With r²SCAN, we obtain for MnAuHg (P4/nmm) an average volume per atom of 18 Å³ per atom. Calculations on In2Hf4N3 (P-3m1) with r²SCAN yield an average volume per atom of 15 Å³ per atom. Calculations on Nd3CuO (Cmcm) with r²SCAN yield an average volume per atom of 23 Å³ per atom. With r²SCAN, we obtain for C3Bi2Se2 (P-3m1) an average volume per atom of 22 Å³ per atom.